Simulation summary

compound	space group	functional	remark	result
Ca2Y4SO7	R3m	WC	doubtful	direction-averaged hole mass mh (harmonic mean) 1.442 mₑ
rhombohedral NiWF6	R-3	r2SCAN+rVV10	-	direction-averaged hole mass mh (harmonic mean) 2.663 mₑ; maximum spin magnetic moment on a single atom 1.680 μB
monoclinic Ba3SiSe2S2O	Cm	r2SCAN+D3(BJ)-ATM	doubtful	direction-averaged hole mass mh (harmonic mean) 0.756 mₑ
trigonal Cd5MgSTe5	P3m1	DFT-PBEsol	-	direction-averaged hole mass mh (harmonic mean) 0.203 mₑ; isotropic shear modulus μ (Hill approximation) 13.22 GPa; VRH Young's modulus 35.89 GPa; elastic tensor component C11 60.37 GPa; elastic tensor component C12 34.62 GPa
cubic Cs3NaAu4	Pm-3m	DFT-PBEsol	-	direction-averaged hole mass mh (harmonic mean) 0.377 mₑ; isotropic shear modulus μ (Hill approximation) 4.35 GPa; VRH Young's modulus 11.58 GPa; elastic tensor component C11 28.96 GPa; elastic tensor component C12 2.59 GPa
orthorhombic Ga2AlAs3	C222	DFT-r2SCAN	-	direction-averaged hole mass mh (harmonic mean) 0.172 mₑ
YPSe4	P-1	DFT (LDA)	doubtful	direction-averaged hole mass mh (harmonic mean) 1.148 mₑ
Ga3B2P5	Imm2	DFT (LDA)	doubtful: the gap is so narrow that the bands may be inverted	direction-averaged hole mass mh (harmonic mean) 0.351 mₑ
monoclinic Ca2SnGeS4	P2/m	DFT-r2SCAN	-	direction-averaged hole mass mh (harmonic mean) 0.366 mₑ
CsSbCl6	R-3	WC	doubtful	direction-averaged hole mass mh (harmonic mean) 3.907 mₑ
monoclinic WMo2STe4Se	Cm	rVV10	-	direction-averaged hole mass mh (harmonic mean) 1.294 mₑ; isotropic shear modulus μ (Hill approximation) 23.82 GPa; VRH Young's modulus 59.54 GPa; highest Γ-point phonon frequency of the simulation cell 347.1 cm^-1; ΔH_mix relative to WMo2SSe5 (Cm) and WMo2STe5 (Cm) 6.863 meV/atom; νH 0.250
Ca2MgF6	I4/mmm	OFR2	-	direction-averaged hole mass mh (harmonic mean) 2.799 mₑ
RbKAgTiOF5	Imm2	v2-sregTM	doubtful	direction-averaged hole mass mh (harmonic mean) 1.687 mₑ
tetragonal Zn5S4Te	I-4m2	DFT-r2SCAN	-	direction-averaged hole mass mh (harmonic mean) 0.475 mₑ
monoclinic MgZn5CdO7	Cm	DFT-PBEsol	-	direction-averaged hole mass mh (harmonic mean) 0.448 mₑ; isotropic shear modulus μ (Hill approximation) 36.26 GPa; VRH Young's modulus 99.75 GPa; highest Γ-point phonon frequency of the simulation cell 576.9 cm^-1; ΔH_mix relative to MgZn6O7 (Imm2) and MgCd6O7 (Imm2) 6.797 meV/atom; νH 0.376
Sr2CaMgO4	Cmmm	DFT-r2SCAN	-	direction-averaged hole mass mh (harmonic mean) 1.064 mₑ; highest Γ-point phonon frequency of the simulation cell 527.9 cm^-1